aqueous conversion of [AsO2(C2H3O2)(OH)]⁻ (distorted tetrahedral, singlet, ligand bound by 1 carboxyl O) to [AsO(C2H3O2)(OH)3]⁻ (trigonal bipyramidal, singlet, ligand bound by 1 carboxyl O), balanced by liquid water; ligand, in any protonation state: acetate; PBE0-D3(BJ)/SMD//B3LYP-D4 with no outer waters (remark: not checked against measurements); standard Gibbs energy change at 25 °C: 5.7 kJ/mol
interstitial Tl in organosilicate glass (SiCOH) with a CH3/Si ratio of 2/3, charge state +2, EF at midgap, averaged over the lowest-energy site of each cell; r2SCAN+rVV10 on r2SCAN geometries (remark: not checked against measurements; the glass is a bond-switching model; charge or spin leaves the guest in some cells); solution energy (against bulk Tl): 4.37 eV; solution energy (against a free Tl atom): 2.02 eV